DFT results

formula & symmetry & system & expt. & functional & remark & electron band mass [m0] \\
\hline
C6H6In2F2S4 & P-1 & at 1 GPa & - & LDA & - & 0.69 \\
Li₂GeI₄ & I4/mmm & - & - & HSE06 & - & 0.14 \\
In2GaAlN4 & Imm2 & - & - & PBEsol & - & 0.12 \\
Al₂CS & I-42d & - & - & PBEsol+D3 & - & 0.31 \\
NiBaO₂ & Cmcm & under biaxial strain of +0.8% in the (100) plane & - & PBEsol & doubtful & 1.36 \\
H₂InCl₅ & P1 & - & - & r2SCAN+D3(BJ) & - & 0.80 \\
NaSrRhF6 & P312 & +1.6% biaxial strain in the (0001) plane & - & PBEsol & doubtful & 4.60 \\
InSbCl₆ & C2/m & - & - & r²SCAN & doubtful & 0.49 \\
γ-GaSe & R3m & +1.5% uniaxial strain along [11-20] & unstrained GaSe (phase not stated): electron mass = 1.6 m_e (along c, indirect-gap conduction band minimum) & optB88-vdW & - & 0.12 \\
AgC₄N₃ & Ima2 & pressurized to 6 GPa & - & MS1 & doubtful & 2.42 \\
PbFBr & - & atomically thin sheet, constrained to the PbFI lattice & - & GLLB-SC & - & 0.53 \\
TiS₃ & P2₁/m & shear strain of +1.5% between the [010] and [001] directions & - & SCAN+rVV10 & - & 0.86 \\
C₁₆H₁₀ZnN₄S₄ & C2 & under biaxial strain of +1% in the (010) plane & - & LDA & doubtful & 2.58 \\
AsFCl2 & Cm & at 1 GPa & - & r2SCAN+D3(BJ) & doubtful: it relaxed to a cell whose proportions differ from the given one's by over 8% & 0.96 \\
BiSbO4 & I41/amd & on the lattice of BiVO4 & - & r²SCAN & doubtful: two programs disagree under PBEsol & 0.84 \\
Ga₂ZnGeO₆ & R3 & - & - & HSE06 & - & 0.26 \\
Zn₅CdSSe₅ & P3m1 & uniaxial strain ∥ [11-20]: -0.8% & - & PBEsol & - & 0.10 \\
SnO & Pca2₁ & uniaxial strain ∥ [100]: +3% & - & LDA & - & 0.45 \\
SrPtS2O & Cmcm & - & - & rMS-RPBEl & - & 0.64 \\
Sn₂TeS₆ & P-31m & - & - & TASK & - & 0.65 \\
ordered Hg₀.₂₅Mg₀.₇₅Se₀.₅Te₀.₅ & R3m & - & - & LDA & - & 0.10 \\
CsClF₂ & P6₃/mmc & - & - & r²SCAN & - & 1.60 \\
C7H10O5 & P1 & - & - & rVV10 & doubtful & 3.84 \\
CO₂ & P4₂/mnm & pressurized to 0.5 GPa & - & revTPSS & - & 0.73 \\
brownmillerite In₂Ba₂O₅ & - & uniaxial strain ∥ [010]: +2% & - & r²SCAN & - & 0.27 \\
Sr₃SiO & Pnma & under biaxial strain of +1.2% in the (001) plane & - & PBEsol & - & 0.13 \\
C₂₆H₃₄N₄ & P-1 & pressurized to 2 GPa & - & SCC-DFTB+LJ (tight binding) & doubtful & 5.55 \\
titanite-type CaGe₂O₅ & C2/c & shear strain of +1.8% between the [100] and [010] directions & - & r²SCAN & - & 0.35 \\
CsMnBr3 & P63/mmc & +1% biaxial strain in the (0001) plane & - & PBEsol & not the ground state & 1.37 \\
In₂YRbCl₆ & R3 & - & - & HSE06 & - & 0.98 \\
ordered Sn₀.₅Ge₀.₅O₂ & Cmmm & - & - & mBEEF & - & 0.22 \\
RbCl₂ & I4/mmm & under biaxial strain of +1.5% in the (110) plane & - & r2SCAN+D3(BJ) & - & 1.46 \\